We ran RPBE on tetragonal HfO6RuSr2 in I4/m (+2.4% uniaxial strain along [100]) and found that its magnetic moment per atom is 0.20 μ_B/atom.
When SrFe2Nb2O9 in Aea2 is calculated with r2SCAN, the magnetic moment per atom is 0.00 μ_B/atom.
When monoclinic CdCl4Co in C2/m (-1.2% biaxial strain in the (100) plane) is calculated with rev-vdW-DF2, the magnetic moment per atom is 0.50 μ_B/atom.
We ran rSCAN on VWN2 in P4/mmm (on the lattice of TiWN2) and found that its magnetic moment per atom is 0.36 μ_B/atom.
When tetragonal MnTe2Zn in P-4m2 is calculated with PBE, the magnetic moment per atom is 0.00 μ_B/atom.
We ran LDA on orthorhombic FeTe in Cmme (-1.2% biaxial strain in the (001) plane) and found that its magnetic moment per atom is 0.00 μ_B/atom.
When tetragonal Al2FeRu in P4/mmm is calculated with PBEsol (remark: doubtful), the magnetic moment per atom is 0.22 μ_B/atom.
We ran PBE+U on hexagonal Eu2Ni12P7 in P-6 and found that its magnetic moment per atom is 0.00 μ_B/atom.
When tetragonal O6RuSnSr2 in I4/m (-0.5% biaxial strain in the (100) plane) is calculated with BLYP (remark: not the ground state), the magnetic moment per atom is 0.20 μ_B/atom.
When cubic CaFeO6SrTi in F-43m is calculated with PBEsol, the magnetic moment per atom is 0.20 μ_B/atom.
We ran PBEsol on orthorhombic Fe2PSe5 in Imma and found that its magnetic moment per atom is 0.00 μ_B/atom.
We ran PBEsol on antiperovskite Cr3NPt (+2.4% biaxial strain in the (111) plane) and found that its magnetic moment per atom is 0.27 μ_B/atom.